Computed values

crystal  symmetry  case  method  remark  result
HfTa3O8  Pmmm  -  DFT (PBEsol)  -  average DOS within approximately ±0.4 eV of the Fermi level 0.389 states/eV per atom
tin(II) sulfide (010) surface  Pnma  8.0 Å thin film  r2SCAN meta-GGA  doubtful: it includes the strain energy of another functional's geometry  γ_surf 0.35 J m⁻²